At the BEEF-vdW against the same mixture relaxed again level, hexagonal La2 Ni1 Sb2 [P6_3/mmc] (compare: mixture) shows a ΔE vs. competing-phase mixture (BEEF-vdW) of -7 meV atom⁻¹.

At the BEEF-vdW against the same mixture relaxed again level, tetragonal N4 Nb1 Ti4 [I4/m] (compare: mixture) shows a ΔE vs. competing-phase mixture (BEEF-vdW) of 28 meV atom⁻¹.

At the BEEF-vdW against the same mixture relaxed again level, tetragonal Bi1 Li1 [P4/mmm] (compare: mixture) shows a ΔE vs. competing-phase mixture (BEEF-vdW) of 7 meV atom⁻¹.

According to BEEF-vdW against the same mixture relaxed again, monoclinic N1 Ti4 Zr1 [C2/c] (compare: mixture) has a ΔE vs. competing-phase mixture (BEEF-vdW) of 52 meV atom⁻¹.

At the BEEF-vdW against the same mixture relaxed again level, Li3BiTe3 [R-3] (compare: mixture) shows a ΔE vs. competing-phase mixture (BEEF-vdW) of 63 meV atom⁻¹.

According to BEEF-vdW against the same mixture relaxed again, cubic Al3 C1 Zr3 [Fd-3m] (compare: mixture) has a ΔE vs. competing-phase mixture (BEEF-vdW) of 64 meV atom⁻¹.

According to BEEF-vdW against the same mixture relaxed again, Y4Al2O9 [P21/c] (compare: mixture) has a ΔE vs. competing-phase mixture (BEEF-vdW) of -12 meV atom⁻¹.

At the BEEF-vdW against the same mixture relaxed again level, trigonal Ga2 Ge1 Ni2 [P-3m1] (compare: mixture) shows a ΔE vs. competing-phase mixture (BEEF-vdW) of 44 meV atom⁻¹.

At the BEEF-vdW against the same mixture relaxed again level, orthorhombic Bi2 Ge1 O5 [Cmc2_1] (compare: mixture) shows a ΔE vs. competing-phase mixture (BEEF-vdW) of 11 meV atom⁻¹.

At the BEEF-vdW against the same mixture relaxed again level, orthorhombic Ba1 Rh1 Sn4 [Cmcm] (compare: mixture) shows a ΔE vs. competing-phase mixture (BEEF-vdW) of -6 meV atom⁻¹.